## gamma-CuBr in F-43m, at 1.5 GPa
PBEsol results
shear modulus (VRH average): 11.76 GPa
E_Hill: 33.21 GPa
elastic stiffness constant C11: 71.11 GPa
elastic stiffness constant C12: 58.44 GPa
elastic stiffness constant C44: 17.78 GPa
lab value: CuBr (F-43m) at ambient pressure: C11 43.5 GPa, C12 34.9 GPa, C44 14.7 GPa

## HfPtGe2 in P4/nmm
PET-OMat-S (machine-learned potential) results
shear modulus (VRH average): 48.67 GPa
E_Hill: 129.5 GPa
elastic stiffness constant C11: 173.1 GPa
elastic stiffness constant C12: 135.7 GPa
elastic stiffness constant C13: 84.81 GPa
elastic stiffness constant C33: 190.5 GPa